- rutile SnO₂, (Zn_Sn + Hᵢ) complex, defect charge -1, C1 point symmetry: HSE06 at r2SCAN's lattice bond length H-O (at the defect) 0.978 Å, distance H···O (to the nearest acceptor that the defect's H faces) 1.963 Å